Simulation summary

compound & space group & case & functional & minimum B–S interatomic distance in charge state +5 [Å] & distance of the B atom from the lattice site, charge +5 [Å] & minimum B–S interatomic distance in charge state +3 [Å] & distance of the B atom from the lattice site, charge +3 [Å] & minimum B–S interatomic distance in charge state +1 [Å] & distance of the B atom from the lattice site, charge +1 [Å] \\
\hline
1T-HfS2 & P-3m1 & B on S's site & DD-RSH-CAM & 1.82 & 2.90 & 1.93 & 2.30 & 1.92 & 1.97 \\